Computed values

Crystal; Space group; Method; Remark; Result
Ca2Rh3Sb; R-3m; DFT (PBEsol); -; bulk modulus 122 GPa
Mn5Ge3(10-12) surface; P6_3/mcm; r2SCAN meta-GGA; -; adsorption energy of O by r2SCAN -0.586 eV
Ho3ScO6; R-3; HSE06 hybrid DFT; without LO-TO splitting; highest zone-center phonon 649 cm⁻¹
Ho3GaSe2; Immm; r2SCAN meta-GGA; -; formation energy -1.64 eV per atom